the gas-phase dissociation MgH2 → MgH + H by r2SCAN-D4//ωB97X-D3(BJ) (remark: not checked against measurements) → dissociation energy at 0 K 2.84 eV
gas-phase dissociation AlMe3(NCMe) → AlMe3 + MeCN, NCMe: acetonitrile by PBE0-D3(BJ)//ωB97X-D3(BJ) (remark: not checked against measurements) → dissociation energy at 0 K 0.74 eV
loss of CF₃ from Te(CF₃)Cl to give TeCl in the gas phase by ωB97M-V//ωB97X-D3(BJ) (remark: not checked against measurements) → dissociation energy at 0 K 2.09 eV
removal of one chlorine atom from an isolated MgHCl molecule to leave MgH by ωB97M-V//ωB97X-D3(BJ) (remark: not checked against measurements) → dissociation energy at 0 K 4.95 eV
gas-phase dissociation MgHEt → MgH + C2H5 by PBE0-D3(BJ)//ωB97X-D3(BJ) (remark: not checked against measurements) → dissociation energy at 0 K 2.22 eV
gas-phase dissociation Ru(CO)3(NMe3) → Ru(CO)3 + NMe3 by ωB97M-V//ωB97X-D3(BJ) (remark: not checked against measurements) → dissociation energy at 0 K 1.52 eV
the gas-phase dissociation TeO2(OH) → TeO(OH) + O by CCSD(T)//ωB97X-D3(BJ) (remark: not checked against measurements) → dissociation energy at 0 K 2.54 eV
gas-phase dissociation W(NtBu)(NMe2)2 → W(NtBu)(NMe2) + NMe2 by PBE0-D3(BJ)//ωB97X-D3(BJ) (remark: not checked against measurements; a ground state's spin is unsure) → dissociation energy at 0 K 3.86 eV
gas-phase dissociation SiEt4 → SiEt3 + C2H5 by PBE0-D3(BJ)//ωB97X-D3(BJ) (remark: not checked against measurements) → dissociation energy at 0 K 3.58 eV
removal of one bromine atom from an isolated AlHBr₂ molecule to leave AlHBr by PBE0-D3(BJ)//ωB97X-D3(BJ) (remark: not checked against measurements) → dissociation energy at 0 K 4.21 eV
gas-phase dissociation i-Si4H10 → SiH(SiH3)2 + SiH3 by ωB97M-V//ωB97X-D3(BJ) (remark: not checked against measurements) → dissociation energy at 0 K 3.18 eV
the gas-phase dissociation ScCl3(NCMe) → ScCl2(NCMe) + Cl, NCMe: acetonitrile by B2GP-PLYP-D3(BJ)//ωB97X-D3(BJ) (remark: not checked against measurements) → dissociation energy at 0 K 5.11 eV
loss of H₂O from Co(CO)₂(NO)(OH₂) to give Co(CO)₂(NO) in the gas phase by ωB97M-V//ωB97X-D3(BJ) (remark: not checked against measurements; spin-contaminated) → dissociation energy at 0 K 0.53 eV
loss of PF₃ from RuH₂(PF₃)₂ to give RuH₂(PF₃) in the gas phase by r2SCAN-D4//ωB97X-D3(BJ) (remark: not checked against measurements) → dissociation energy at 0 K 1.77 eV
loss of OH from CO(OH)₂ to give HOCO in the gas phase, parent molecule: carbonic acid by CCSD(T)//ωB97X-D3(BJ) (remark: not checked against measurements) → dissociation energy at 0 K 4.77 eV
removal of one bromine atom from an isolated SO₂Br molecule to leave SO₂ by B2GP-PLYP-D3(BJ)//ωB97X-D3(BJ) (remark: not checked against measurements) → dissociation energy at 0 K -0.02 eV